compound, space group, system, functional, remark, Voronoi spin population of the atom [electrons]
3C-SiC, F4̄3m, "complex of a boron-for-carbon substitution and a boron-for-carbon substitution, 3C polytype, charge +1, spin 1/2, about Cs symmetry, nucleus: Si with 3 C at 1.88 to 1.89 Å and 1 B at 1.94 Å, 1.94 Å from the atom with the most spin, mean of 2 alike", DD-PBE0 on HSE06 geometries, probably depends on the cell's size, 0.002
rutile SnO₂, P4₂/mnm, "rhodium-for-tin substitution, charge 0, spin 1/2, about D2h symmetry, nucleus: Sn with 6 O at 2.06 to 2.07 Å, 4.76 Å from the atom with the most spin, mean of 4 alike", DD-PBE0 on HSE06 geometries, -, 0.000